Computed values

With HSE06, we obtain for K2NiF4-type calcium orthogermanate a lattice constant a of 3.734 Å, a c of 11.72 Å, a D_calc of 4.407 g/cm^3, an average nearest-neighbor distance of 1.986 Å and a mean separation ⟨d⟩ between germanium and its 6 closest neighbors of 1.873 Å. When Ca2GeO4 (I4/mmm) is measured, a = 3.7, c = 11.88 Å (K2NiF4 type, 298 K, X-ray powder diffraction) and the density is 4.42 g/cm³ (K2NiF4 type, 298 K, X-ray density, X-ray powder diffraction). Calculations on TaAg2Cu (P4/mmm, no. 123) with r²SCAN yield a lattice constant a of 2.797 Å, a c of 8.112 Å, a D_calc of 12.04 g/cm^3, an average nearest-neighbor distance of 2.723 Å and a mean separation ⟨d⟩ between silver and its 12 closest neighbors of 2.823 Å.